diamond cubic elemental silicon, Pt_Si–Sn_Si complex, net spin moment: 1 μB for charge +1, 0 μB for charge 0 / DD-r2SCAN (remark: the spin is unsure; such values missed their lab check) / relaxation energy (charge +1, from the geometry of charge 0) 0.14 eV / Huang Rhys factor (charge +1, from the geometry of charge 0) 9.4 / effective phonon energy (charge +1, along the +1/0 configuration coordinate) 15 meV / relaxation energy (charge 0, from the geometry of charge +1) 0.16 eV / Huang Rhys factor (charge 0, from the geometry of charge +1) 9.9 / effective phonon energy (charge 0, along the +1/0 configuration coordinate) 16 meV
reaction GeCl3(OCH2CF3)⁺(g) → GeCl2(OCH2CF3)(g) + Cl⁺(g) / ωB97M-V//ωB97X-D3(BJ) (remark: not checked against measurements) / dissociation energy at 0 K 6.11 eV
gas-phase reaction ReCp(CO)2(NH3) → ReCp(CO)(NH3) + CO / a collision-limit estimate on PBE0-D3(BJ) (remark: not checked against measurements) / log10 of an upper bound on the high-pressure rate constant in s⁻¹ (200 °C) -13.6 / log10 of an upper bound on the high-pressure rate constant in s⁻¹ (300 °C) -8.0 / log10 of an upper bound on the high-pressure rate constant in s⁻¹ (400 °C) -4.1
elementary step Al(N(CH3)2)F2* ⟶ AlF2* + N(CH3)2* on Al/Co-terminated CoAl(110) / r2SCAN+rVV10//rev-vdW-DF2 (remark: this method puts whole depositions too far uphill; the slab's lower magnetic state isn't used) / reaction energy (each species adsorbed separately) 0.14 eV
hydroxylated α-cristobalite SiO2(101) with 4.9 single silanols per nm², reaction O-H* + SiMe3Cl + NMe3 → O-SiMe3* + NMe3·HCl (first ligand exchange), periodic surface cell, 1.63 nm² / rev-vdW-DF2//r2SCAN+rVV10 (remark: not checked against measurements) / co-adsorption energy of both molecules before reaction (negative if bound) -1.39 eV / reaction energy (from the separated reactants to the separated products) -0.93 eV / reaction energy (from the separated reactants to the separated products, at the best site found) -0.99 eV / reaction energy (from the separated reactants to the adsorbed products, before desorption) -1.34 eV / desorption energy of the gaseous product 0.41 eV
Si-O bond hydrolysis (Hf silicate cluster: Si(OH)3-OHf(OH)3, acid: H3O⁺, solvent: water), 3 additional explicit H₂O, etchant at 1 mol L⁻¹, associative reaction path / ωB97M-V/C-PCM//B3LYP-D4 (remark: this method missed its lab check; includes the metal's uptake of water; the metal may hold too few waters; forms with a further bridge, which can be much lower, were left out) / Gibbs energy of the reactant complex relative to the separated reactants (25 °C) -82.1 kJ/mol / Gibbs energy of the first transition state relative to the separated reactants (Si-O forms, 25 °C) -6.7 kJ/mol / Gibbs energy of the first intermediate relative to the separated reactants (adduct, 25 °C) -17.0 kJ/mol / Gibbs energy of the second transition state relative to the separated reactants (H transfer, 25 °C) -13.8 kJ/mol / Gibbs energy of the second intermediate relative to the separated reactants (adduct, 25 °C) -28.6 kJ/mol / Gibbs energy of the third transition state relative to the separated reactants (Si-O breaks, 25 °C) -14.0 kJ/mol
non-crystalline InGaZnO4, O atom (bonded to 1 Ga and 2 Zn at 1.83 to 1.93 Å), sample 6, generated by quenching, no defect introduced / r2SCAN with semicore states (remark: such values missed their lab check; a learned potential made the glass) / quadrupole coupling C_Q of ¹⁷O 2.75 MHz
copper (Cu) (Fm-3m), (111) cleavage with H occupying interstitial sites on the fracture plane, 2 H per primitive in-plane unit cell (planar density 36.17 × 10¹⁴ cm⁻²), electrically neutral cell, fracture plane between layers originally 2.06 Å apart / r2SCAN+rVV10 on r2SCAN geometries (remark: not checked against measurements; the guests by themselves already part the crystal) / relaxed work of separation (both faces together) 0.434 J/m²
R-type MoS2 homobilayer switching from AbA BcB to AbA CaC stacking by interlayer sliding, in-plane lattice strained +1% along both axes, site letters run upward, cations lowercase and anions uppercase / r2SCAN+rVV10 (remark: this method missed its lab check) / width of a shear domain wall (Frenkel-Kontorova model) 3.97 nm
amorphous MoO3 surface bearing 4.1 OH groups per square nanometer, a model of the native oxide on Mo metal, reaction O-H* + RuO4 → O* and (RuO4·H)*, 10 Pa gas pressure, 1.46 nm² cell / transition-state theory on HSE06-D3(BJ)//r2SCAN+rVV10 (remark: r2SCAN+rVV10 missed its lab check on sticking probabilities; a lower path may exist; one patch of a glass that a learned potential made; the product can fall back, so it assumes a further step that takes 1 s; with estimated vibrations) / log10 of the net rate per site in s⁻¹, ignoring competing reactions (150 °C) -19.2 / log10 of the net rate per site in s⁻¹, ignoring competing reactions (250 °C) -17.7 / log10 of the net rate per site in s⁻¹, ignoring competing reactions (350 °C) -16.7 / log10 of the net rate per site in s⁻¹, ignoring competing reactions (450 °C) -16.0
removal of one fluorine atom from an isolated CrOF2 molecule to leave CrOF / B2GP-PLYP-D3(BJ)//ωB97X-D3(BJ) (remark: not checked against measurements; spin-contaminated) / bond dissociation energy at 0 K 4.96 eV
amorphous Ga-Zn-O with Ga:Zn = 1:2, O atom (bonded to 1 Ga and 2 Zn; 3.81 Å from the defect) at an O vacancy (charge +2; the missing O was bonded to 4 Zn; nearest metals Zn at 2.1 Å, Zn at 2.4 Å, Zn at 2.5 Å, Zn at 2.9 Å and Ga at 3.0 Å) / r2SCAN (remark: such values missed their lab check; a learned potential made the glass; includes a lasting rearrangement of the glass) / quadrupole coupling C_Q of ¹⁷O 5.24 MHz / field-gradient asymmetry η 0.87
β-Si3N4(0001) terminated by 6.0 OH and 6.0 NH per nm², after substitution of 0.7 OH per nm² by Cl, 1.50 nm^2 surface supercell / RPBE//r2SCAN+rVV10 (remark: the starting surface has a lower form) / shift of the vacuum level from the unmodified surface (against the potential deep in the slab) -0.04 eV
an As dangling bond (backed by two Ga and one As) near the interface of Al2O3 on As-terminated GaAs(001), 1.2 Å into the GaAs from interface 1, the upper As-terminated (001) face of GaAs against Al2O3, total charge 0, reaction: As• + H2 → As-H + H / RPBE (remark: one path at one site in one model; a route with other bond changes is lower; the released atom ends up bonded, not free; not checked against measurements) / forward barrier 0.93 eV / reverse barrier 0.45 eV
adsorbate-free Ru(0001), band of the antisymmetric deformation of CH3 bonded to N (the lower in wavenumber of 2 such; 2 modes per cell) at the reacting site after the step Hf(NMe2)4 → Hf(NMe2)3* + NMe2*, supercell cross-section 1.0 nm² / r2SCAN+rVV10 (remark: such values missed their lab check in r2SCAN+rVV10; the product may have lower forms) / harmonic wavenumber (intensity-weighted mean) 1390 cm-1 / harmonic wavenumber with D in place of H 999 cm-1
monoclinic (P21/c) ZrO2 with Ta on 3.12% of cation sites and N on 1.56% of anion sites, unstressed, disorder represented by a single Zr31TaO63N quasirandom cell / HSE06 on r2SCAN+rVV10 geometries (remark: not checked against measurements) / highest filled level relative to the polar Pca21 phase's (aligned at the anions) -0.06 eV / lowest empty level relative to the polar Pca21 phase's (aligned at the anions) -0.19 eV
gaseous RhOBr, name: bromooxorhodium / B2GP-PLYP-D3(BJ)//ωB97X-D3(BJ) (remark: the singlet is spin-contaminated, so the true gap is probably about twice this) / electronic energy of the singlet relative to the triplet 0.46 eV
amorphous oxide with a metal composition of In:Ga:Zn = 3:1:1, In atom (bonded to 6 O; 3.08 Å from the defect) at interstitial H (charge +1; as a hydroxyl; nearest metals Zn at 2.4 Å, In at 2.6 Å, Ga at 2.7 Å, In at 3.1 Å and In at 3.1 Å) / LAK on r2SCAN geometries (remark: such values missed their lab check, which had only other elements; a learned potential made the glass) / quadrupole coupling C_Q of ¹¹⁵In 269 MHz
monoclinic ZrO2 (P21/c), Nb on Zr's site next to interstitial H, charge -1, C1 symmetry, local vibrational mode: the 3rd highest of 3 / RPBE at r2SCAN's lattice / harmonic wavenumber 946 cm-1
bare (001) face of TiSi2 in the C54 structure (Strukturbericht notation), MoCl5 adsorbed on a full inhibitor layer of acetic acid (bound by AcOH → C2H3O2* + H*; 3.2 per nm²), less one molecule per cell,, simulation cell cross-section 1.57 nm² / rev-vdW-DF2//r2SCAN+rVV10 (remark: not checked against measurements; the slab has a lower form) / molecular adsorption energy (negative if bound) -3.77 eV
otherwise clean Si(001)-2×1 with one Ge atom substituted at the nearest equivalent top-layer site that is not bonded to the site, reaction PH2* → PH* + H* (decomposition of an adsorbed fragment; the group's H moves to a surface Si atom that is two bonds from its site, and its P atom bonds to a surface Ge atom that is two bonds from its site) at the two atoms of one dimer (Si-PH2 and Si-H), periodic surface cell, 2.36 nm² / RPBE//r2SCAN+rVV10 (remark: r2SCAN+rVV10 missed its lab check on barriers; a bare dimer is flat rather than buckled in some state; a spin crossing wasn't calculated; its electronic state is in doubt) / reverse barrier 0.72 eV
V_O defect in the interface region of a-SiO2 on a-InGaZnO4, interface model 2, 5.5 Å deep in a-InGaZnO4 from interface 2, bonded to 3 Ga and 1 In, for EF at the valence band edge of a-InGaZnO4 and O2 molecules as the reservoir / r2SCAN (remark: one site in one model; not converged with the cell's size; a lower structure may be missing; not checked against measurements) / formation energy (charge +2) -0.76 eV
surface reaction MoO(CH3)F3* + H* ⟶ MoOF3* + CH4* on the Mo(110) slab / r2SCAN+rVV10//rev-vdW-DF2 (remark: this method puts whole depositions too far uphill) / reaction energy (each species adsorbed separately) 0.28 eV
Ga (Cmcm), r2SCAN structure, axes a < c < b / LAK (remark: the lattice has imaginary phonons at 295 K in one or more functionals) / mean Fermi velocity 16.8 ×10⁵ m/s
reaction Ti(Cp)* + H* → Ti* + CpH* on Si-terminated TiSi(210) (axes b < c < a) / optB88-vdW//rev-vdW-DF2 (remark: the same calculation in rev-vdW-DF2 missed its lab check; a lower minimum lies just before the saddle; only an estimate, as no saddle converged) / activation barrier from the separately adsorbed reactants 2.72 eV
acetylacetone (enol) adsorbed on fluorinated bixbyite Y2O3(111), with 3.1 bridging F per nm², coverage 0.52 per nm², intact / HSE06-D3//r2SCAN+rVV10 (remark: not checked against measurements; at best metastable, as a reacted form is lower in r2SCAN+rVV10) / adsorption energy (negative if bound) -1.71 eV
gas-phase dissociative electron attachment e⁻ + WCl5(OEt) → WCl5⁻ + OEt / r2SCAN-D4//ωB97X-D3(BJ) (remark: not checked against measurements; a structure keeps a stray imaginary mode) / thermochemical threshold energy at 0 K -0.17 eV
clean anatase TiO2(101) surface, surface Ti atom (bonded to 4 O, and to F of the adsorbate; 0.8 Å below the adsorbate-free surface's top heavy atom) beside reacted MoF6 (split into F5Mo (on O and Ti) and F (on Ti)), θ = 0.86 nm⁻² / r2SCAN+rVV10 (remark: other products may be lower) / shortest bond length Ti-O 1.85 Å / longest bond length Ti-O 1.96 Å / bond length Ti-F (to the adsorbate) 1.78 Å
a 3-atom Ti cluster on bare wurtzite ZnO(10-10), lowest form found, including any reaction with the surface / rev-vdW-DF2 (remark: the same calculation in r2SCAN+rVV10 missed its lab check; it reacts with the surface, and a lower structure may well be missing) / binding energy per atom against isolated adatoms (positive if bound) 0.00 eV / energy per atom relative to the bulk metal -2.31 eV / binding energy per atom against free atoms (positive if bound) 7.69 eV
amorphous Al2O3 with 7.2 OH per 100 Å² of surface, Mo(CO)6 adsorbed on a full inhibitor layer of HCOOH (bound by HCOOH + OH* → CHO2* + H2O; 4.5 per nm²), simulation cell cross-section 1.11 nm² / transition-state theory on r2SCAN+rVV10 (remark: not checked against measurements; one patch of a glass that a learned potential made; the slab has a lower form; with estimated vibrations) / Arrhenius activation energy of molecular desorption (250 °C) 0.47 eV / log10 of the prefactor of molecular desorption in s⁻¹ (250 °C) 16.4 / log10 of the rate constant of molecular desorption in s⁻¹ (150 °C) 10.8 / log10 of the rate constant of molecular desorption in s⁻¹ (250 °C) 11.9 / log10 of the rate constant of molecular desorption in s⁻¹ (350 °C) 12.6
a free-standing (100) film of 8 cation layers cut from polar orthorhombic (Pca21) Hf0.5Zr0.5O2, polar axis c, Hf and Zr in alternate planes, bare / r2SCAN+rVV10 (remark: not checked against measurements) / effective coordination number in cation layer 7 (counted from the polarization's positive face) 6.2 / effective coordination number in cation layer 8 (counted from the polarization's positive face) 4.8
aqueous [Sn(NH2OH)(OH)4(H2O)], distorted octahedral, singlet, ligand bound by 1 amine N, protonated at O on N; ligand, in any protonation state: hydroxylamine / ωB97M-V/SMD//B3LYP-D4 with no outer waters / Wiberg bond order from Sn to the ligand's amine N 0.34 / lowest Wiberg bond order from Sn to hydroxide 0.55 / highest Wiberg bond order from Sn to hydroxide 0.60 / Wiberg bond order from Sn to water 0.24